Simulation summary

* zircon-type HfSiO4, Vac_{Si}-Vac_{O}, charge -1, spin 1/2, about C1 symmetry, nucleus: Hf with 8 O at 1.92 to 2.37 Å, 4.48 Å from the atom with the most spin: HSE (remark: this charge is never the stable one) net spin within the atom's Voronoi cell 0.002 electrons, d-orbital spin population in the atom's PAW sphere 0.002 electrons
* body-centred cubic W(110) / N / body-centred cubic W(110) stack with N at 12.3 × 10¹⁴ cm⁻², listed from the bottom up, close-packed rows parallel: GGA-PBEsol (remark: the same calculation in r2SCAN missed its lab check; an idealized interface) separation energy per unit area at the weakest plane 3.65 J/m^2